Relaxed structures from a DFT study of the reaction AlH(CH3)2* → Al(CH3)2* + H* on Al/Sc-terminated Al3Sc(111) precovered with 2.5 acac per nm²

They can include metastable forms and reference structures, such as a clean host or a free molecule. Learned potentials proposed many of the starting structures, and made any amorphous part.

A slab (Al84C25H35O10Sc28), relaxed in rev-vdW-DF2 with the first 56 atoms held:
182
Lattice="15.3199 0 0 -7.66 13.2674 0 0 0 25" pbc="T T F"
Sc 0 0 6
Al 7.66 0 6
Al 2.736 0.948 6
Al 10.396 0.948 6
Sc 5.471 1.895 6
Al 13.131 1.895 6
Al 0.547 2.843 6
Al 8.207 2.843 6
Al 3.283 3.791 6
Sc 10.943 3.791 6
Al -1.641 4.738 6
Al 6.019 4.738 6
Sc 1.094 5.686 6
Al 8.754 5.686 6
Al -3.83 6.634 6
Al 3.83 6.634 6
Al -1.094 7.581 6
Sc 6.566 7.581 6
Al 1.641 8.529 6
Al 9.301 8.529 6
Sc -3.283 9.477 6
Al 4.377 9.477 6
Al -0.547 10.424 6
Al 7.113 10.424 6
Al -5.471 11.372 6
Sc 2.189 11.372 6
Al -2.736 12.32 6
Al 4.924 12.32 6
Al 6.019 0.316 8.364
Al 13.678 0.316 8.364
Al 1.094 1.264 8.364
Sc 8.754 1.264 8.364
Al 3.83 2.211 8.364
Al 11.49 2.211 8.364
Sc -1.094 3.159 8.364
Al 6.566 3.159 8.364
Al 1.641 4.107 8.364
Al 9.301 4.107 8.364
Sc 4.377 5.054 8.364
Al 12.037 5.054 8.364
Al -0.547 6.002 8.364
Al 7.113 6.002 8.364
Al 2.189 6.95 8.364
Sc 9.848 6.95 8.364
Al -2.736 7.897 8.364
Al 4.924 7.897 8.364
Sc 0 8.845 8.364
Al 7.66 8.845 8.364
Al -4.924 9.793 8.364
Al 2.736 9.793 8.364
Al -2.189 10.74 8.364
Sc 5.471 10.74 8.364
Al 0.547 11.688 8.364
Al 8.207 11.688 8.364
Sc -4.377 12.636 8.364
Al 3.283 12.636 8.364
Sc 2.249 2.564 10.67
Al 12.614 3.479 10.723
Sc 7.708 4.414 10.681
Al 2.736 5.401 10.725
Al 10.4 5.38 10.736
Al 0.534 7.261 10.714
Al 6 9.098 10.686
Sc 8.753 10.107 10.75
Al 3.797 11.055 10.737
Sc -1.114 12.037 10.652
Al 4.397 0.648 10.782
Sc 12.082 0.65 10.81
Al -0.512 1.594 10.787
Al 7.126 1.589 10.828
Al 9.842 2.477 10.751
Al -0.012 4.4 10.786
Al 5.49 6.307 10.815
Al 8.212 7.261 10.839
Al -4.377 8.193 10.804
Sc 3.256 8.219 10.756
Al -1.623 9.182 10.782
Al 1.077 10.112 10.84
Al -3.841 11.068 10.755
Al 6.532 11.998 10.766
Al -6.014 12.941 10.771
Al 1.656 12.94 10.795
Al 4.958 3.505 10.855
Sc -2.178 6.335 10.851
Al 2.721 0.882 12.926
Al 6.975 10.343 12.851
Al 0.638 2.8 13.032
Sc 10.965 3.767 13.019
Al 4.475 9.507 13.008
Al -0.617 10.543 13.03
Al 7.715 0.007 13.083
Al 6.09 4.758 13.097
Sc 1.034 5.674 13.115
Al 3.757 6.532 13.13
Al 4.834 12.213 13.134
Al -2.81 12.317 13.143
Al 10.352 1.007 13.153
Al 8.262 2.835 13.22
Al 3.21 3.863 13.2
Al -1.677 4.66 13.216
Al 8.823 5.621 13.157
Al 1.645 8.425 13.2
Al 9.27 8.583 13.166
Sc -3.311 9.454 13.162
Al 13.25 2.007 13.31
Al 11.397 6.578 13.292
Al -0.921 7.821 13.293
Al -5.426 11.383 13.287
Sc 7.596 13.239 13.255
Sc 5.457 1.922 13.459
Sc 6.559 7.553 13.467
Sc 2.154 11.337 13.468
O -0.482 5.389 14.589
O -3.454 7.844 14.575
O 5.961 12.443 14.569
O 3.97 2.947 14.723
O 2.044 9.524 14.728
O -6.697 11.867 14.684
O 8.166 8.358 14.755
C 13.873 0.455 15.122
C -2.039 7.869 15.085
O 6.127 1.423 15.352
O 5.802 7.134 15.367
H -2.254 10.058 15.393
O 2.279 12.147 15.401
C -6.672 12.932 15.543
H 11.798 0.857 15.641
C -0.091 0.514 15.69
H -4.519 13.054 15.715
C -1.101 5.617 15.789
C -1.935 9.142 15.932
C 3.845 3.097 16.034
C -1.845 6.716 16.006
H 2.61 7.262 16.02
C 2 9.309 16.034
C 12.796 0.88 16.105
H 1.75 3.484 16.103
H 2.749 4.938 16.083
H 0.859 7.494 16.141
C 8.346 8.395 16.065
H -4.85 8.534 16.151
H -0.893 9.326 16.238
H -5.691 10.091 16.186
H 0.101 1.384 16.324
H -1.036 3.551 16.329
C -5.421 13.096 16.351
H 12.97 1.895 16.491
C 2.686 3.915 16.497
C 1.832 7.893 16.481
C 5.802 1.662 16.569
C 6.221 7.205 16.575
C 9.587 9.055 16.558
C 2.244 11.716 16.605
C -0.897 4.535 16.803
H -2.559 9.058 16.842
H 2.241 0.775 16.908
C 4.714 2.488 16.927
C 7.428 7.833 16.943
C 2.104 10.349 16.941
H 12.798 0.173 16.955
H -2.346 6.784 16.982
H -5.346 12.266 17.075
H 0.128 4.566 17.204
H 9.925 0.474 17.315
H 5.262 5.479 17.376
H -0.922 13.208 17.42
C 6.66 1.022 17.621
H 7.681 1.432 17.552
H 2.64 3.966 17.593
H -1.601 4.64 17.639
C 5.361 6.551 17.619
H 4.349 6.984 17.596
H 1.883 7.813 17.575
H 9.628 9.057 17.654
C 2.353 12.726 17.718
H 4.52 2.641 17.989
H 7.671 7.882 18.004
H 2.073 10.091 18
H 3.326 12.632 18.226
H 1.574 12.56 18.477
H 6.276 1.182 18.636
H 5.775 6.654 18.63
